Simulation summary

Calculations on defect chalcopyrite cadmium gallium telluride in I-4 (+0.75% uniaxial strain along [001]) with PBE yield an energy relative to the unstrained cell of 0.082 meV/atom and a uniaxial stress, positive in tension of 0.178 GPa.

Calculations on rubidium graphite in P6/mmm (-2% uniaxial strain along [0001]) with SevenNet-l3i5 (machine-learned potential) yield an energy relative to the unstrained cell of 0.577 meV/atom and a uniaxial stress, positive in tension of -0.656 GPa.

With PET-OMAD-S+D3(BJ) (machine-learned potential), we obtain for Cs2Pt3S2Se2 in Fmm2 (+1% biaxial strain in the (001) plane) an energy relative to the unstrained cell of 1.445 meV/atom and a mean in-plane stress, positive in tension of 0.854 GPa.

With LDA, we obtain for Sr2AsH in P4/mmm (-1% biaxial strain in the (001) plane) an energy relative to the unstrained cell of 1.814 meV/atom and a mean in-plane stress, positive in tension of -1.212 GPa.

Calculations on Ge2Si3 in R-3m (+1.5% biaxial strain in the (11-20) plane) with LDA yield an energy relative to the unstrained cell of 5.633 meV/atom and a mean in-plane stress, positive in tension of 2.891 GPa.

With PBE, we obtain for α-aluminium sulfide (+2% biaxial strain in the (0001) plane, other dimensions held) an energy relative to the unstrained cell of 3.606 meV/atom and a mean in-plane stress, positive in tension of 1.245 GPa.

Calculations on InAlAsSb in P3m1 (-0.5% uniaxial strain along [11-20]) with PBEsol yield an energy relative to the unstrained cell of 0.171 meV/atom and a uniaxial stress, positive in tension of -0.347 GPa.

Calculations on SnGeSi in Imm2 (+1% uniaxial strain along [100]) with GFN1-xTB (tight binding) yield an energy relative to the unstrained cell of 0.598 meV/atom and a uniaxial stress, positive in tension of 0.734 GPa.

With GFN1-xTB (tight binding), we obtain for HfTi3O8 in C2/m (+3.6% biaxial strain in the (001) plane) an energy relative to the unstrained cell of 18.57 meV/atom and a mean in-plane stress, positive in tension of 8.378 GPa.

With rVV10, we obtain for YScTa2O8 in P2 (-1% uniaxial strain along [010]) (remark: doubtful: it includes the strain energy of another functional's geometry) an energy relative to the unstrained cell of 2.167 meV/atom.

Calculations on WMoS2Se2 in P-6m2 (+2% uniaxial strain along [1-100]) with GFN1-xTB (tight binding) yield an energy relative to the unstrained cell of 3.421 meV/atom and a uniaxial stress, positive in tension of 2.957 GPa.

Calculations on HgZnTe2 in R3m (+4.5% shear strain between [1-100] and [0001]) with Stillinger-Weber (force field) yield an energy relative to the unstrained cell of 2.804 meV/atom and a shear stress of 0.653 GPa.